Calculated properties

compound & case & theory & remark & Fermi level above the conduction band edge (undoped host with as many electrons in jellium) [eV] \\
\hline
SiGe (F-43m) with P on 6.25% of the Si sites (1.5×10²¹ cm⁻³) & ordered alloy, periodic array of neutral dopants, at the undoped r2SCAN lattice, no spin-orbit coupling & LAK on r2SCAN geometries & not checked against measurements; the sampled k-points may miss some valleys & 0.348 \\